First-principles data

Calculations on a two-dimensional crystal of AlPN2 (space group C2/m, No. 12) (thickness of 2 layers) with rev-vdW-DF2 yield a cleavage energy E_cl of 0.28 J/m².

With DFT-LDA, we obtain for the (001) facet of cesium iodide (CsI) (space group Fm-3m, No. 225) (11.4 Å slab) an EA of 1.23 eV. Experiment gives CsI (Pm-3m) an electron affinity of 0.1 eV.

With GGA-PBEsol, we obtain for Co substituting for Fe (site 2 of 2) in Fe2S3O12 (space group R-3) (1 in 4) a substitution energy of 1.55 eV.

Calculations on a neutral Nb vacancy in TaNbO5 (space group C2/m) (28-atom cell) with LAK (remark: doubtful) yield a calculated largest gap near E_F of 1.757 eV.